Computed values

| Crystal | Space group | Theory | Magnetic moment per atom [Bohr magnetons per atom] |
|---|---|---|---|
| Tl4HgTe3 | I222 | r2SCAN+rVV10 | 0.0 |
| MnNiAs | P63mc | r²SCAN | 1.3 |
| Li3Rh2In3 | I-42d | r²SCAN | 0.0 |
| FeB2O4 | P21/c | r2SCAN+U | 0.0 |